Simulation summary

rhombohedral Zr₄CuC₂N (No. 166), (112̄0) surface, slab thickness = 6.6 Å
functional: DFT (LDA)
density of states within about 0.2 eV of the Fermi level: 0.531 states/eV per atom

monoclinic Ca₄IrCu (No. 15), neutral missing Cu atom (v(Cu)), 24-atom host supercell, chemical potentials taken from the elemental phases
functional: r2SCAN+SOC
formation energy: 0.13 eV

orthorhombic Hf₂SnSiO₈ (No. 44)
functional: DFT-PBEsol
mean electron effective mass: 0.38 electron masses

MoWCoNi2Si4 (Cm)
functional: DFT-r2SCAN
volume: 13.9 Å³ per atom

cubic NaLi₂Sb (No. 225), neutral missing Sb atom (v(Sb)), 32-atom host supercell, chemical potentials taken from the elemental phases
functional: MACE-MPA-0 (machine-learned potential)
formation energy: 3.25 eV

orthorhombic MnFe₃Co (No. 44), (010) surface, slab thickness = 5.2 Å
functional: DFT-PBEsol
density of states within about 0.2 eV of the Fermi level: 1.228 states/eV per atom
spin polarisation near the Fermi level: -12.23 %
largest spin moment on one atom: 2.865 μB

PtSbSe (P3m1), (11-20) surface, 3.9 Å film
functional: DFT-r2SCAN
remark: doubtful
density of states within about 0.2 eV of the Fermi level: 0.778 states/eV per atom

stannite-type Cu₂CdSiTe₄, Ag replacing Cu (Ag(Cu)), 1/8 substitution
functional: DFT-r2SCAN
lattice constant a: 6.202 Å
lattice constant c: 11.84 Å
mean distance from the doped site to its 4 nearest neighbours: 2.742 Å
change in volume per atom: 1.455 %

stannite Cu₂CdGeTe₄, Sn replacing Cd (Sn(Cd)), 1/5 substitution
functional: DFT (LDA)
theoretical widest gap near the Fermi level: 0.381 eV
theoretical gap between filled and empty levels: 0.381 eV

rock-salt CdS (Fm-3m), As substituting for Cd, 1 in 27
functional: OFR2
theoretical widest gap near the Fermi level: 0.788 eV
theoretical gap between filled and empty levels: 0.000 eV
expt.: undoped CdS (wurtzite, zincblende): band gap 2.42 eV (300 K, direct)

Co3PdNi6 (P21/m), (010) surface, 7.0 Å film
functional: AM05
net magnetic moment: 0.99 μB per atom

TaWReS₆, As replacing S (As(S)) (next to 1 Re and 2 W) in a sheet, 1/30 substitution
functional: rev-vdW-DF2
theoretical widest gap near the Fermi level: 1.127 eV
theoretical gap between filled and empty levels: 0.000 eV

hexagonal zinc telluride (ZnTe) (No. 181), Mg replacing Zn (Mg(Zn)), 1/12 substitution
functional: DFT-r2SCAN
lattice constant a: 4.305 Å
lattice constant c: 9.789 Å
mean distance from the doped site to its 4 nearest neighbours: 2.796 Å
change in volume per atom: 1.312 %

orthorhombic BaPtNiAl₅ (No. 44)
functional: DFT-PBEsol
volume: 18.7 Å³ per atom

glaserite-type Rb₃NaRu₂O₈, N replacing O (N(O)) (2-fold site), 1/24 substitution
functional: DFT-r2SCAN
net spin moment of the cell: 11 μB
largest spin moment on one atom: 1.099 μB

orthorhombic Co₄PdNi (No. 38), (110) surface, slab thickness = 6.4 Å
functional: DFT-PBEsol
surface energy: 2.60 J/m²

orthorhombic In₂AlNP₂ (No. 44), (010) surface, slab thickness = 7.9 Å
functional: r2SCAN+D3(BJ)
ionization potential: 4.58 eV

hexagonal molybdenum digermanide (MoGe₂) (No. 180), (0001) surface, slab thickness = 9.0 Å
functional: TPSS
theoretical band gap: 0.00 eV
expt.: bulk MoGe2 (phase not stated): band gap 0 eV (metallic, no gap)

low-cristobalite beryllium fluoride, (001) surface, slab thickness = 8.3 Å
functional: DFT (LDA)
electron affinity: 2.96 eV

radium oxide (RaO), (112̄0)-cut slab, ~12 Å thick, outermost Ra replaced by Sr
functional: DFT-HSE06
theoretical smallest direct gap: 2.542 eV

rutile (titanium dioxide), Zn replacing Ti (Zn(Ti)), 1/8 substitution
functional: DFT-r2SCAN
lattice constant a: 4.614 Å
lattice constant c: 2.964 Å
mean distance from the doped site to its 6 nearest neighbours: 2.039 Å
change in volume per atom: 1.100 %

monoclinic Y₅S₆ (No. 12)
functional: DFT-r2SCAN
formation energy: -2.41 eV per atom

AlB2-type tantalum diboride (No. 191), (101̄1) surface, slab thickness = 12.4 Å
functional: HISS
remark: doubtful: it includes the strain energy of another functional's geometry
surface energy: 1.69 J/m²

rhombohedral TiMoC (No. 160), Cr replacing Mo (Cr(Mo)) (site 2 of 2), 1/8 substitution
functional: DFT-HSE06
substitution energy: 1.57 eV

FrGaS2 (C2/c), (100) surface, 10.3 Å film
functional: DFT-HSE06
electron affinity: 2.28 eV

GdPtSi, (110) film, about 7 Å thick, with Pd for the outermost Pt
functional: DFT-r2SCAN
density of states within about 0.2 eV of the Fermi level: 0.554 states/eV per atom
spin polarisation near the Fermi level: 14.32 %
largest spin moment on one atom: 6.858 μB

cubic NbMo₃ (No. 225), (110) surface, slab thickness = 6.7 Å
functional: r2SCAN+D3(BJ)-ATM
surface energy: 3.33 J/m²

tetragonal Ti₇Cu₃Al₄ (No. 99), Sn replacing Al (Sn(Al)) (site 2 of 4), 25% Sn substitution
functional: DFT-PBEsol
density of states within about 0.4 eV of the Fermi level: 0.994 states/eV per atom

CoPt3Ni2 (C2/m)
functional: EAM (force field)
bulk modulus: 219 GPa

tetragonal YZr₂N₃ (No. 139)
functional: r2SCAN+D3(BJ)
formation energy: -2.01 eV per atom

hexagonal MoNi₅ (No. 189), (101̄0) surface, slab thickness = 7.5 Å
functional: DFT-PBEsol
work function: 4.91 eV

monoclinic SnTeS₄ (No. 10), 2D form, 4L
functional: optPBE-vdW
electron affinity: 5.34 eV